| crystal | system | functional | remark | Gibbs energy of the reactant complex relative to the separated reactants (25 °C) [kJ/mol] | Gibbs energy of the first transition state relative to the separated reactants (Si-O forms and 2 H transfers, 25 °C) [kJ/mol] | Gibbs energy of the first intermediate relative to the separated reactants (adduct, 25 °C) [kJ/mol] | Gibbs energy of the second transition state relative to the separated reactants (H transfer, 25 °C) [kJ/mol] | Gibbs energy of the second intermediate relative to the separated reactants (adduct, 25 °C) [kJ/mol] | Gibbs energy of the third transition state relative to the separated reactants (Si-N breaks and H transfer, 25 °C) [kJ/mol] |
|---|---|---|---|---|---|---|---|---|---|
| aqueous cleavage of the Si-N bond of SiCl(OH)2-NHSiH3 (a cluster model of nitride with leftover Cl) by water (helped by NH3) | 3 additional explicit H₂O, etchant at 1 mol L⁻¹, associative reaction path | ωB97M-V/SMD//B3LYP-D4 | this method missed its lab check | 13.2 | 44.7 | 2.4 | 65.0 | -6.5 | 13.7 |